Computed values

* methylated a-SiO$_{2}$ representing SiOCH, with surface densities of 2.8 nm⁻² for Si-CH$_{3}$ and 1.4 nm⁻² for OH, (1-ethyl-1,4-cyclohexadiene)(ethylbenzene)ruthenium adsorbed on a full inhibitor layer of (dimethylamino)trimethylsilane (bound by SiMe3(NMe2) + H* → SiC3H9* + C2H7N; 0.7 per nm²), 1.45 nm² cell: r²SCAN+rVV10 (remark: crowded by its periodic images; one patch of a glass that a learned potential made; the slab may have a lower form) shortest hydrogen–oxygen distance, from the molecule to the surface 2.59 Å, height of the precursor's Ru relative to the undisturbed layer's topmost non-H atom 0.7 Å, Bader net charge of the adsorbate 0.01 e
* β-Si3N4(0001) with 6.0 OH and 6.0 NH per nm², carrying the product of O-H* + MoF6 → O-MoF5* + HF, H2 adsorbed, 1.50 nm² cell: r²SCAN+rVV10 (remark: the slab has a lower form) shortest hydrogen–oxygen distance, from the molecule to the surface 2.75 Å, Bader net charge of the adsorbate 0.00 e